{"compound": "PdNiGe", "space_group": "P4/nmm", "method": "BLYP", "density of states within about 0.2 eV of the Fermi level [states/eV per atom]": 0.168}
{"compound": "Pt2SSe2Te", "space_group": "#156", "method": "DFT (r2SCAN)", "density of states within about 0.2 eV of the Fermi level [states/eV per atom]": 0.500}
{"compound": "TaNbCN", "space_group": "#123", "system": "-2.4% (001) biaxial strain", "method": "DFT (r2SCAN)", "density of states within about 0.2 eV of the Fermi level [states/eV per atom]": 0.346, "mean Fermi velocity [10⁵ m/s]": 9.289, "energy relative to the unstrained cell [meV/atom]": 34.44, "mean in-plane stress, positive in tension [GPa]": -22.19}
{"compound": "B1 zirconium(III) nitride", "method": "DFT (PBE)", "density of states within about 0.2 eV of the Fermi level [states/eV per atom]": 0.339, "mean Fermi velocity [10⁵ m/s]": 10.04}